First-principles data

At the DFT-HSE06 level, La$_2$FeGaO$_6$ (lanthanum iron gallium oxide) [R32, No. 155] shows a magnetization M of 0.00 μ_B/atom.
At the SCAN level, Sr4Bi2O [P4/nmm] shows a volume per atom of 33.0 Å3/atom.
At the BEEF-vdW, on RPBE's structures level, the (111) surface of OsAl6 [Cmcm] (slab: large) shows a Cl adsorption energy (BEEF-vdW) of -1.91 eV, a BEEF-vdW-computed energy of adsorption for OH of -1.87 eV and a chlorine adsorption energy minus OH adsorption energy calculated with the BEEF-vdW functional of -0.03 eV.
At the DFT-HSE06 level, Ca$_{15}$GeSi$_{16}$N$_{32}$ [P1, No. 1] shows a theoretical E$_g$ (with SOC) of 3.80 eV.
According to DFT-HSE06, IrVO$_4$ (iridium vanadium oxide) [I4$_1$md, No. 109] has a ΔE$_f$ of -1.67 eV atom⁻¹.
According to DFT-r2SCAN, Ir$_2$PbSn$_3$Ge$_2$ (iridium lead tin germanide) [P2$_1$, No. 4] has an elastic shear modulus of 40 GPa and a Young's modulus (Y) of 104 GPa.
According to DFT-HSE06, Al$_2$Cr$_4$O$_9$ (aluminum chromium oxide) [P$\bar{3}$c1, No. 165] has a ΔE$_f$ of -2.61 eV atom⁻¹.
According to DFT-r2SCAN, Hf$_3$Sr$_8$Ge$_5$O$_{24}$ [Pm$\bar{3}$m, No. 221] has a ρ of 6.85 g/cm^3 and an atomisation energy per atom of 5.94 eV atom⁻¹.